At the RPBE on rescaled r²SCAN geometries level, B_i migration in orthorhombic titanium silicide (TiSi2) (space group Cmcm) (pathway passes through substitutional B on the Si site, with the Si atom kicked out) (remark: not checked against measurements; one hop wasn't confirmed by a DFT saddle, so a barrier may be higher; reaching this path from the most stable site may cost more) shows a diffusion barrier along [001] without ZPE correction of 1.24 eV and a ZPE-corrected migration barrier in the [001] direction (ZPE from r2SCAN) of 1.20 eV.
At the RPBE on rescaled r²SCAN geometries level, F migration by the interstitial mechanism in RuO2 (space group P42/mnm) (remark: not checked against measurements; run without spin, though r2SCAN would give the crystal moments; an unconverged hop may be higher; a lower path may have been missed) shows a diffusion barrier along [001] without ZPE correction of 0.15 eV and a ZPE-corrected migration barrier in the [001] direction (ZPE from r2SCAN) of 0.13 eV.
At the r²SCAN+rVV10 on rescaled r²SCAN geometries level, B_i migration in orthorhombic molybdenum carbide (Mo2C) (space group Pbcn) (remark: not checked against measurements) shows a diffusion barrier along [001] without ZPE correction of 2.22 eV and a ZPE-corrected migration barrier in the [001] direction (ZPE from r2SCAN) of 2.19 eV.